Compound  Symmetry  Theory  Result  experiment
triclinic magnesium vanadium tungsten oxide (Mg2VWO6)  P1  r2SCAN+U  calculated least direct gap 1.57 eV; calculated band gap with spin-orbit coupling 1.41 eV  -
rhombohedral MgInGaTe2Se2  R3m  HSE06  calculated least direct gap 1.88 eV  -
orthorhombic Ba3Be4Si4B4O21  Pmn2_1  HSE06  calculated least direct gap 8.19 eV  -
tetragonal Be3SiAs2Se2  P-4m2  HSE06  calculated least direct gap 2.11 eV; calculated band gap with spin-orbit coupling 2.00 eV  -
rhombohedral SnPTe3  R-3  HSE06+D3  calculated least direct gap 1.07 eV; density 5.77 g/cm³; energy above competing phases 113 meV/atom  SnPTe3 (phase not stated): density = 6.18 g/cm³
hexagonal NF3 (trifluoramine)  P6_3mc  HSE06+D3  calculated least direct gap 9.29 eV; density 1.75 g/cm³; energy above competing phases -476 meV/atom  -
chalcopyrite ZnSnP2  I-42d  HSE06  calculated least direct gap 1.69 eV; calculated band gap with spin-orbit coupling 1.66 eV; density 4.48 g/cm³; energy above competing phases -18 meV/atom  band gap = 1.45 eV (chalcopyrite, 300 K, direct, undoped), band gap = 1.45 eV (298 K), density = 4.53 g/cm³ (chalcopyrite, from lattice constants)
orthorhombic silicon diarsenide  -  HSE06  calculated least direct gap 1.82 eV  -
rhombohedral CdSb2I2  R-3m  r2SCAN+D4  calculated least direct gap 1.21 eV  -
tetragonal Ag2AuGe2Si3P6  I-42m  HSE06  calculated least direct gap 0.91 eV  -
Cu4ZnTa2SbO12  P1  r2SCAN+U  calculated least direct gap 1.06 eV  -
triclinic LiBe5NOF12  P1  HSE06  calculated least direct gap 4.64 eV  -